Task: estimate the r²SCAN+rVV10 shifted to the HSE06 gap result for CsLi2ICl2 (No. 11).
Answer: onset of direct absorption at 1 per μm 6.08 eV, computed onset above band gap 0.10 eV, onset of direct absorption at 10 per μm 6.73 eV, direct absorption at 589 nm 0.00 per μm and efficiency of an ideal solar cell 0.5 μm thick by direct absorption 0.0 %

Q: What does r2SCAN give for PdCu3Au (No. 15)?
A: The formation energy is -0.10 eV/atom.

Task: estimate the r2SCAN result for Mg3NiIr2 (No. 65).
Answer: nearest neighbours (Mg–Ir) 2.62 Å and nearest neighbours (Mg–Ni) 2.66 Å

Task: estimate the r2SCAN result for Sc2PdGa8 (No. 123).
Answer: interband ε2 (3 eV) 16 and interband ε2 (5 eV) 7.4

Q: What does HSE06 give for LiCdZnF6 (No. 102)?
A: The computed gap of one spin is 7.18 eV.

Task: estimate the r2SCAN result for Fe3Rh (No. 123).
Answer: reflectance (450 nm) 53 %, reflectance (550 nm) 59 %, reflectance (633 nm) 58 % and reflectance (650 nm) 58 %

Q: What does r2SCAN give for Ba2Ag3Zn (No. 69)?
A: The formation energy is -0.27 eV/atom.

Task: estimate the r2SCAN result for PtCu3Au4 (C2/m).
Answer: computed band gap 0.00 eV